Within PBEsol, Ge-site B (site 1 of 6) in tetragonal tin germanide SnGe11 in No. 115 (sublattice concentration 1/44) is found to have a ΔE_sub of 0.96 eV.